We ran r²SCAN on sphalerite-type GaN with Sr and Ge occupying 8.33% and 8.33% of the cation sublattice, respectively (stress-free, Ga40Sr4Ge4N48 SQS supercell, one configuration) (remark: not checked against measurements) and found that its E − E_wz is 3.4 meV per formula unit.
When antimony-doped AlN, hexagonal BN-like polymorph with planarity enforced, 8.33% cation-site doping (stress-free, Al44Sb4N48 SQS supercell, one configuration) is calculated with r2SCAN+rVV10 (remark: not checked against measurements), the E − E_wz is 299.5 meV per formula unit.
When sphalerite-type GaN with Li and Si occupying 8.33% and 16.7% of the cation sublattice, respectively (stress-free, Ga36Si8Li4N48 SQS supercell, one configuration) is calculated with LDA (remark: not checked against measurements), the E − E_wz is 51.0 meV per formula unit.
We ran r2SCAN+rVV10 on gallium and lutetium co-doped AlN, hexagonal BN-like polymorph with planarity enforced, 8.33% and 8.33% of cation sites respectively (stress-free, Al40Ga4Lu4N48 SQS supercell, one configuration) (remark: not checked against measurements) and found that its E − E_wz is 234.4 meV per formula unit.